Task: estimate the r2SCAN+D3(BJ) result for a Bi dopant on a Ti site (Bi(Ti)) (6-fold site) in LiScTi2O6 (R3, rhombohedral) (1/8 substitution).
Answer: ΔE_sub 7.91 eV

Task: estimate the r2SCAN result for Ge substituting for Si (site 1 of 4) in TiSi4TaC6 (P3m1) (1 in 16).
Answer: ΔE_sub 1.25 eV

Task: estimate the HSE06 result for a Ca dopant on a vanadium site (Ca(V)) in B2 VRu (1/16 substitution).
Answer: ΔE_sub 1.34 eV

Q: What does SevenNet-l3i5 (machine-learned potential) give for Cu substituting for Cd (site 2 of 2) in BeCd3O4 (Pmn21) (1 in 12)?
A: The ΔE_sub is 1.60 eV.

Task: estimate the r2SCAN+rVV10 result for a Pb dopant on an In site (Pb(In)) in Mg2RuIn (P63/mmc, hexagonal) (1/8 substitution).
Answer: ΔE_sub 0.40 eV

Task: estimate the PET-MAD-S 1.6 (machine-learned potential) result for a Sc dopant on a Zr site (Sc(Zr)) in ZrZn3 (P63/mmc, hexagonal) (1/6 substitution).
Answer: ΔE_sub -0.05 eV

Q: What does MS1 give for Si substituting for Mg in geikielite (MgTiO3) (R-3) (1 in 8) (remark: doubtful: it includes the strain energy of another functional's geometry)?
A: The ΔE_sub is 3.60 eV.

Q: What does r2SCAN give for a Cu dopant on a Ga site (Cu(Ga)) (4-fold site) in Ca2ZnGa3Al4 (P-4m2, tetragonal) (1/12 substitution)?
A: The ΔE_sub is -0.05 eV.

Q: What does BEEF-vdW give for a N dopant on a C site (N(C)) (next to 4 Si) in WSi2C3 (P3m1, trigonal) (1/12 substitution) (remark: doubtful: it includes the strain energy of another functional's geometry)?
A: The ΔE_sub is -1.16 eV.

Task: estimate the PBEsol result for a Pb dopant on a Ni site (Pb(Ni)) in NiSi2 (Fm-3m, cubic) (1/16 substitution).
Answer: ΔE_sub 6.20 eV

Q: What does HSE06 give for Cd substituting for In (site 2 of 2) in TlIn4I5 (C2/m) (1 in 12) (remark: doubtful: it includes the strain energy of another functional's geometry)?
A: The ΔE_sub is 0.91 eV.

Task: estimate the SCAN result for a Pb dopant on a Ge site (Pb(Ge)) in Be2SnGeP4 (I-4, tetragonal) (1/4 substitution) (remark: doubtful: it includes the strain energy of another functional's geometry).
Answer: ΔE_sub 1.09 eV